First-principles data

In interstitial near the amorphous Al2O3/amorphous InGaZn4O7 interface, 4.6 Å into the amorphous Al2O3 from interface 1, bonded to 5 O at charge +3, bonded to 1 Al + 3 O at charge +1 by r2SCAN (remark: one site in one model; includes a wider rearrangement of the stack; not converged with the cell's size; the same calculation in HSE06 missed its lab check) → effective correlation energy U (charge +2) -1.22 eV
cubic SrTiO3 (Pm-3m) with a 3.7% Ta fraction on the Ti sublattice (6.2×10²⁰ cm⁻³), neutral dopants on a regular lattice, r2SCAN cell of the dopant-free crystal, SOC off by r2SCAN (remark: not checked against measurements; forms that distort the whole host were lower) → dopant scattering potential for electrons (rms matrix element times cell volume, between states 0.54 Å⁻¹ apart and 0.04 eV from the band edge) 8 eV Å³